crystal, symmetry, case, theory, remark, result
free pair of neutral fluorine and antimony atoms, -, "lowest electronic state found, relative to the separate atoms", scalar-relativistic CCSD(T), not checked against measurements, interatomic potential at 1.1 Å 43.66 eV; interatomic potential at 1.2 Å 24.04 eV; interatomic potential at 1.3 Å 12.02 eV; interatomic potential at 1.4 Å 4.793 eV; interatomic potential at 1.5 Å 0.525 eV; interatomic potential at 1.6 Å -1.915 eV
wurtzite GaN, P63mc, "Cu on Ga's site, charge 0, spin 1, about Cs symmetry, nucleus: Ga with 4 N at 1.94 to 1.96 Å, 3.23 Å from the atom with the most spin", r²SCAN on HSE06 geometries, -, local spin population from Voronoi analysis 0.002 electrons